Calculated properties

PBEsol gives trigonal LaY (space group P-3m1, no. 164) a formation energy of 0.03 eV/atom.
PBEsol+D3(BJ) predicts that Ca3SiS (space group Imma) has a formation energy of -1.10 eV/atom.
PET-MAD-S 1.6 (machine-learned potential) gives rhombohedral AlGa3In3As7 (space group R3m, no. 160) a formation energy of -0.41 eV/atom.
AM05 predicts that orthorhombic Au5Ti (space group Cmmm, no. 65) (remark: doubtful: it includes the strain energy of another functional's geometry) has a formation energy of -0.17 eV/atom.
LDA gives triclinic In2IBr (space group P-1, no. 2) (remark: doubtful: it includes the strain energy of another functional's geometry) a formation energy of -0.61 eV/atom.
PET-OMAD-S (machine-learned potential) predicts that tetragonal AuIr2 (space group I4/mmm, no. 139) has a formation energy of 0.20 eV/atom.
PET-OMat-S (machine-learned potential) gives orthorhombic Pb3SrTe4 (space group Cmmm, no. 65) a formation energy of -0.74 eV/atom.
r²SCAN gives triclinic In2ZnS2TeSe (space group P1, no. 1) a formation energy of -0.72 eV/atom.
HSE06 gives rhombohedral TaTiC (space group R3m, no. 160) a formation energy of -0.70 eV/atom.
SevenNet-0 (machine-learned potential) predicts that rhombohedral TiZnSc2O6 (space group R-3, no. 148) has a formation energy of -2.92 eV/atom.
HSE06 gives RbLi2TeF (space group P4/mmm) a formation energy of -1.52 eV/atom.
RPA@r2SCAN gives NaNO2 (space group C2) (remark: doubtful: it includes the strain energy of another functional's geometry) a formation energy of -0.90 eV/atom. When NaNO2 (rhombic, Imm2) is measured, the formation enthalpy is -359 kJ/mol (298 K).
HSE06 gives SrAg2Zn2 (space group I4/mmm) (remark: doubtful: it relaxed to a cell whose proportions differ from the given one's by over 8%) a formation energy of -0.19 eV/atom.
PET-MAD-S 1.6 (machine-learned potential) predicts that orthorhombic Pb3Ge2Si (space group Imm2, no. 44) has a formation energy of 0.22 eV/atom.
PET-MAD-S 1.6 (machine-learned potential) gives InGa2AlSb4 (space group R3m) a formation energy of -0.23 eV/atom.
r2SCAN+D4 predicts that Hg3SeTe2 (space group P63mc) has a formation energy of -0.17 eV/atom.
r2SCAN-L predicts that monoclinic In2CdTe2Se2 (space group C2, no. 5) (remark: doubtful: it includes the strain energy of another functional's geometry) has a formation energy of -0.58 eV/atom.
r2SCAN+SOC predicts that tetragonal PtRh3 (space group I4/mmm, no. 139) has a formation energy of -0.03 eV/atom.
r2SCAN+SOC predicts that hexagonal BiHf2N (space group P63/mmc, no. 194) has a formation energy of -0.85 eV/atom.
optB88-vdW predicts that orthorhombic NiPb2N2 (space group Fmmm, no. 69) (remark: doubtful: it includes the strain energy of another functional's geometry) has a formation energy of 0.41 eV/atom.
HSE06 predicts that orthorhombic Zr2ScKO6 (space group Imm2, no. 44) has a formation energy of -3.24 eV/atom.
LDA gives tetragonal GaIn2AsP2 (space group I-4m2, no. 119) a formation energy of -0.25 eV/atom.
LDA gives cubic SnHf3O8 (space group P-43m, no. 215) a formation energy of -3.40 eV/atom.
optB88-vdW predicts that SnPbSi (space group P3m1) has a formation energy of 0.28 eV/atom.